[r2SCAN+D3(BJ)] ordered Mg0.25Zn0.75Se (space group I-42m, tetragonal), Ag substituting for Zn (site 1 of 2), 1-in-12 replacement (remark: doubtful: the k-mesh, or the interpolation on it, may be too coarse): net spin magnetic moment per cell = 0.333 Bohr magnetons, maximum local spin moment = 0.056 Bohr magnetons
[DFT (r2SCAN)] Zn4LaMg8 (space group I4/mmm, tetragonal), neutral Zn on the La site, supercell of 52 atoms: mean outward relaxation of the nearest neighbours around the defect = -0.009 Å, largest atomic shift in the host crystal = 0.206 Å
[r2SCAN+SOC] CaInB2O6 (space group R-3), C substituting for B, 1 in 8: DOS within ~0.4 eV of E_F = 0.389 states/eV per atom
[r2SCAN+SOC] AgTiZr (space group I4mm, tetragonal), (110) slab, 8.7 Å thick: work function φ = 3.75 eV
[r2SCAN+D3(BJ)-ATM] AlZnY2 (space group Fm-3m, cubic), Ga substituting for Zn, 1-in-8 replacement: substitution energy E_sub = -0.54 eV
[DFT (LDA)] MnIr2Al4, (0001) film, about 13 Å thick (on the ordered crystal's own axes), with Ga for the outermost Al: net magnetization = 0.44 μB per atom
[DFT (r2SCAN)] ZnBaSe2 (space group P42/m, tetragonal): electron effective mass m* = 0.33 m_0
[LDA+SOC] WTe2 (space group P-6m2), sheet, 1 layer: IP = 4.72 eV
[DFT-PBEsol] In3Se2S2 (space group P-1, triclinic): DOS within ~0.4 eV of E_F = 0.191 states/eV per atom
[DFT-PBEsol] 3R-AlAgO2, As substituting for Ag, 1-in-7 replacement (remark: doubtful: differences from other cells or methods may come from unequal k-meshes, smearings or other settings): maximum local spin moment = 0.086 Bohr magnetons
[DFT (r2SCAN)] τ-AlMn, Au substituting for Mn, 1-in-16 replacement (remark: doubtful: two programs disagree under PBEsol): c lattice constant = 3.677 Å
[DFT-PBEsol] CuKTe (space group P-6m2, hexagonal), (11-20) slab, 11.0 Å thick: calculated energy gap = 1.26 eV